{"formula": "BaLa2TeO7", "sg": "P2_1/c", "xc": "HSE06", "calculated least direct gap [eV]": 5.08, "calculated band gap with spin-orbit coupling [eV]": 4.97, "calculated least direct gap with spin-orbit coupling [eV]": 5.06}
{"formula": "Sr4MnTiO8", "sg": "Cmmm", "xc": "HSE06", "calculated least direct gap [eV]": 3.27}
{"formula": "C13H10I2N2O", "sg": "C2/c", "xc": "HSE06", "calculated least direct gap [eV]": 4.18, "calculated band gap with spin-orbit coupling [eV]": 4.15, "calculated least direct gap with spin-orbit coupling [eV]": 4.15}
{"formula": "C18H24Cl2N4O2", "sg": "P-1", "xc": "HSE06", "calculated least direct gap [eV]": 4.61, "calculated band gap with spin-orbit coupling [eV]": 4.61}
{"formula": "KP4N7", "sg": "Pnma", "xc": "HSE06", "calculated least direct gap [eV]": 5.41, "calculated band gap with spin-orbit coupling [eV]": 5.37}
{"formula": "CrO(PO4)", "sg": "P4/n", "xc": "HSE06", "calculated least direct gap [eV]": 3.40}
{"formula": "Ba2CaCuNi2F14", "sg": "Cc", "xc": "HSE06", "calculated least direct gap [eV]": 1.31}
{"formula": "Rb3IrF7", "sg": "Cm", "xc": "HSE06", "calculated least direct gap [eV]": 2.26}
{"formula": "RbLaIn2Br6", "sg": "R3", "xc": "HSE06", "calculated least direct gap [eV]": 4.11, "calculated band gap with spin-orbit coupling [eV]": 3.80}
{"formula": "Fr4AuI3", "sg": "Cmmm", "xc": "r2SCAN+rVV10", "calculated least direct gap [eV]": 3.52, "calculated band gap with spin-orbit coupling [eV]": 3.34, "calculated least direct gap with spin-orbit coupling [eV]": 3.37}
{"formula": "CsAmCl3", "sg": "P4/mbm", "xc": "HSE06", "calculated least direct gap [eV]": 2.15}
{"formula": "EuInF6", "sg": "Fm-3m", "xc": "HSE06", "calculated least direct gap [eV]": 5.09}